{"formula": "hydroxylated m-ZrO2(-111) surface (4.5 bridging OH/nm²)", "case": "reaction O-H* + SiMe2(NMe2)2 → O-SiMe2(NMe2)* + HNMe2 (SiMe2(NMe2)2 = bis(dimethylamino)dimethylsilane), cell footprint 1.33 nm², gas pressure set to 10 Pa", "xc": "transition-state theory on optB88-vdW//r2SCAN+rVV10", "remark": "not checked against measurements", "Arrhenius-form activation energy for release of the gaseous product from the surface at 250 °C [eV]": 0.38, "lg(k_des/s⁻¹) for gaseous product desorption, T = 250 °C": 12.6}
{"formula": "amorphous TiO2 with 4.1 OH per nm²", "case": "reaction O-H* + MoOF4 → O-MoOF3* + HF, 1.46 nm² cell, gas at 10 Pa", "xc": "transition-state theory on optB88-vdW//r2SCAN+rVV10", "remark": "not checked against measurements; one patch of a glass that a learned potential made", "Arrhenius-form activation energy for release of the gaseous product from the surface at 250 °C [eV]": 0.41, "lg(k_des/s⁻¹) for gaseous product desorption, T = 250 °C": 12.1}
{"formula": "amorphous Ta2O5 surface with an OH density of 4.7 nm⁻²", "case": "reaction O-H* + Hf(NMe2)4 → O-Hf(NMe2)3* + HNMe2 (Hf(NMe2)4 = tetrakis(dimethylamido)hafnium) at a full inhibitor layer of butanethiol (bound by BuSH + OH* → C4H9S* + H2O; 3.1 per nm²), less one molecule per cell,, cell footprint 1.27 nm², gas pressure set to 10 Pa", "xc": "transition-state theory on r2SCAN+rVV10", "remark": "not checked against measurements; an upper limit; one patch of a glass that a learned potential made; other bonds change too; the slab has a lower form; with estimated vibrations", "Arrhenius-form activation energy for release of the gaseous product from the surface at 250 °C [eV]": 1.59, "log₁₀ of the Arrhenius prefactor for desorption of the gaseous reaction product, in s⁻¹, at 250 °C": 18.3, "lg(k_des/s⁻¹) for gaseous product desorption, T = 250 °C": 2.9}
{"formula": "amorphous SiO2 with 4.1 OH per nm²", "case": "reaction [C2H3O2]* + Hf(NMe2)4 → NMe2* + [C2H3O2]Hf(NMe2)3 (Hf(NMe2)4 = tetrakis(dimethylamido)hafnium) at a full inhibitor layer of acetic acid (bound by AcOH + OH* → C2H3O2* + H2O; 3.4 per nm²), 1.45 nm² cell, gas at 10 Pa", "xc": "transition-state theory on optB88-vdW//r2SCAN+rVV10", "remark": "not checked against measurements; one patch of a glass that a learned potential made; the slab has a lower form; with estimated vibrations", "Arrhenius-form activation energy for release of the gaseous product from the surface at 250 °C [eV]": 1.20, "lg(k_des/s⁻¹) for gaseous product desorption, T = 250 °C": 9.5}
{"formula": "Cu2O(100) surface bearing 5.6 bridging OH groups per nm², representing the native oxide of copper", "case": "reaction Ru(EtCp)2 → C14H17Ru* + H* (by C-H scission, and then H2O leaves to the gas; Ru(EtCp)2 = bis(ethylcyclopentadienyl)ruthenium) at a full inhibitor layer of aniline (bound by aniline + OH* → C6H6N* + H2O; 4.2 per nm²), less one molecule per cell,, cell footprint 1.43 nm², gas pressure set to 10 Pa", "xc": "transition-state theory on optB88-vdW//r2SCAN+rVV10", "remark": "not checked against measurements; with estimated vibrations", "Arrhenius-form activation energy for release of the gaseous product from the surface at 250 °C [eV]": 0.91, "lg(k_des/s⁻¹) for gaseous product desorption, T = 250 °C": 7.7}
{"formula": "amorphous Al2O3 with 7.2 OH per nm²", "case": "reaction OH* + aniline → NHPh* + H2O, 1.11 nm² cell, gas at 10 Pa", "xc": "transition-state theory on optB88-vdW//r2SCAN+rVV10", "remark": "not checked against measurements; one patch of a glass that a learned potential made; the slab has a lower form", "Arrhenius-form activation energy for release of the gaseous product from the surface at 250 °C [eV]": 0.50, "lg(k_des/s⁻¹) for gaseous product desorption, T = 250 °C": 10.9}
{"formula": "a-Si2N2O with mixed termination (1.7 NH2 + 3.4 OH + 3.4 NH per nm²)", "case": "reaction O-H* + MoF6 → O-MoF5* + HF, cell footprint 1.18 nm², gas pressure set to 10 Pa", "xc": "transition-state theory on HSE06-D3(BJ)//r2SCAN+rVV10", "remark": "not checked against measurements; its edge-sharing tetrahedra may be unusually reactive; one patch of a glass that a learned potential made; the slab has a lower form", "Arrhenius-form activation energy for release of the gaseous product from the surface at 250 °C [eV]": 0.44, "lg(k_des/s⁻¹) for gaseous product desorption, T = 250 °C": 11.6}
{"formula": "OH-terminated a-MoO3 (4.1 OH/nm²) as a model for molybdenum native oxide", "case": "reaction O-H* + Hf(NMe2)4 → O-Hf(NMe2)3* + HNMe2 (Hf(NMe2)4 = tetrakis(dimethylamido)hafnium) at a full inhibitor layer of ethanol (bound by EtOH + OH* → C2H5O* + H2O; 3.4 per nm²), less one molecule per cell,, cell footprint 1.46 nm², gas pressure set to 10 Pa", "xc": "transition-state theory on HSE06-D3(BJ)//r2SCAN+rVV10", "remark": "not checked against measurements; its electronic state is in doubt; may be too low, as electrons probably enter the slab's coarsely sampled conduction band; one patch of a glass that a learned potential made; with estimated vibrations", "Arrhenius-form activation energy for release of the gaseous product from the surface at 250 °C [eV]": 0.91, "lg(k_des/s⁻¹) for gaseous product desorption, T = 250 °C": 10.0}
{"formula": "amorphous Si3N4 film surface with NH2 and NH site densities of 4.3 and 4.3 nm⁻², respectively", "case": "reaction N-H* + SiH3(NSi2H6) → N-SiH2(NSi2H6)* + H2, cell footprint 1.16 nm², gas pressure set to 10 Pa", "xc": "transition-state theory on ωB97M-V//r2SCAN+rVV10", "remark": "not checked against measurements; its edge-sharing tetrahedra may be unusually reactive; one patch of a glass that a learned potential made; the slab has a lower form; with estimated vibrations", "Arrhenius-form activation energy for release of the gaseous product from the surface at 250 °C [eV]": 0.01, "lg(k_des/s⁻¹) for gaseous product desorption, T = 250 °C": 12.5}
{"formula": "TiN(111) covered by a complete O layer continuing the N sublattice, with H on one third of the O atoms", "case": "reaction OH* + Hacac → acac* + H2O (Hacac = acetylacetone (enol)), cell footprint 0.93 nm², gas pressure set to 10 Pa", "xc": "transition-state theory on r2SCAN+rVV10", "remark": "not checked against measurements", "Arrhenius-form activation energy for release of the gaseous product from the surface at 250 °C [eV]": 0.74, "log₁₀ of the Arrhenius prefactor for desorption of the gaseous reaction product, in s⁻¹, at 250 °C": 15.8, "lg(k_des/s⁻¹) for gaseous product desorption, T = 250 °C": 8.7}
{"formula": "amorphous HfO2 surface with an OH density of 6.7 nm⁻²", "case": "reaction [C4H10O3P]* + Ru(tmm)(CO)3 → [C4H10O3P]Ru(tmm)(CO)2* + CO (Ru(tmm)(CO)3 = tricarbonyl(trimethylenemethane)ruthenium) at a full inhibitor layer of butylphosphonic acid (bound by BuPO3H2 + OH* → PC4H10O3* + H2O; 3.3 per nm²), less one molecule per cell,, cell footprint 1.19 nm², gas pressure set to 10 Pa", "xc": "transition-state theory on r2SCAN+rVV10", "remark": "not checked against measurements; one patch of a glass that a learned potential made; the separated products may be too high; with estimated vibrations", "Arrhenius-form activation energy for release of the gaseous product from the surface at 250 °C [eV]": 0.10, "log₁₀ of the Arrhenius prefactor for desorption of the gaseous reaction product, in s⁻¹, at 250 °C": 13.9, "lg(k_des/s⁻¹) for gaseous product desorption, T = 250 °C": 12.9}
{"formula": "disordered RuO2 layer on Ru(0001), with 3.8 OH per nm² (a model of ruthenium's native oxide)", "case": "reaction O-H* + MoOCl4 → O-MoOCl3* + HCl, 1.57 nm² cell, gas at 10 Pa", "xc": "transition-state theory on r2SCAN+rVV10", "remark": "not checked against measurements; one patch of a glass that a learned potential made; other bonds change too; with estimated vibrations", "Arrhenius-form activation energy for release of the gaseous product from the surface at 250 °C [eV]": 0.44, "log₁₀ of the Arrhenius prefactor for desorption of the gaseous reaction product, in s⁻¹, at 250 °C": 15.2, "lg(k_des/s⁻¹) for gaseous product desorption, T = 250 °C": 10.9}
{"formula": "AlN(0001) with a mixed 3:1 NH2:NH3 termination, one group on every top Al atom", "case": "reaction NH2* + BuSH → SBu* + NH3 (BuSH = butanethiol), cell footprint 1.00 nm², gas pressure set to 10 Pa", "xc": "transition-state theory on r2SCAN+rVV10", "remark": "not checked against measurements; the polar slab has an unscreened field", "Arrhenius-form activation energy for release of the gaseous product from the surface at 250 °C [eV]": 0.16, "log₁₀ of the Arrhenius prefactor for desorption of the gaseous reaction product, in s⁻¹, at 250 °C": 13.7, "lg(k_des/s⁻¹) for gaseous product desorption, T = 250 °C": 12.1}
{"formula": "bare (0001) face of ruthenium", "case": "reaction C2H5O* + H2O → EtOH + OH* at a full inhibitor layer of ethanol (bound by EtOH → C2H5O* + ½ H2; 5.7 per nm²), cell footprint 1.57 nm², gas pressure set to 10 Pa", "xc": "transition-state theory on rev-vdW-DF2//r2SCAN+rVV10", "remark": "r2SCAN+rVV10 missed its lab check on layers' densities and losses", "Arrhenius-form activation energy for release of the gaseous product from the surface at 250 °C [eV]": 0.59, "lg(k_des/s⁻¹) for gaseous product desorption, T = 250 °C": 12.6}
{"formula": "Si(100)-(2×1), with one H on each dimer atom", "case": "reaction Ru(tmm)(CO)3 → Ru(tmm)(CO)2* + CO (Ru(tmm)(CO)3 = tricarbonyl(trimethylenemethane)ruthenium), 1.18 nm² cell, gas at 10 Pa", "xc": "transition-state theory on HSE06-D3(BJ)//r2SCAN+rVV10", "remark": "not checked against measurements; with estimated vibrations", "Arrhenius-form activation energy for release of the gaseous product from the surface at 250 °C [eV]": 0.16, "lg(k_des/s⁻¹) for gaseous product desorption, T = 250 °C": 11.1}
{"formula": "bare (111) face of platinum", "case": "reaction [C6H7N]* + Ru(tmm)(CO)3 → [C6H7N]Ru(tmm)(CO)2* + CO (Ru(tmm)(CO)3 = tricarbonyl(trimethylenemethane)ruthenium) at a full inhibitor layer of aniline (bound by aniline → aniline*; 1.8 per nm²), cell footprint 1.67 nm², gas pressure set to 10 Pa", "xc": "transition-state theory on rev-vdW-DF2//r2SCAN+rVV10", "remark": "not checked against measurements; the separated products may be too high; with estimated vibrations", "Arrhenius-form activation energy for release of the gaseous product from the surface at 250 °C [eV]": 1.93, "lg(k_des/s⁻¹) for gaseous product desorption, T = 250 °C": -4.7}
{"formula": "a-WO3 with 4.1 OH/nm² (W native oxide model)", "case": "reaction C2H3O2* + H* → AcOH at a full inhibitor layer of acetic acid (bound by AcOH + OH* → C2H3O2* + H2O; 3.4 per nm²), lateral cell area: 1.46 nm²", "xc": "transition-state theory on rev-vdW-DF2//r2SCAN+rVV10", "remark": "r2SCAN+rVV10 missed its lab check on layers' densities and losses; one patch of a glass that a learned potential made", "Arrhenius-form activation energy for release of the gaseous product from the surface at 250 °C [eV]": 0.56, "lg(k_des/s⁻¹) for gaseous product desorption, T = 250 °C": 12.9}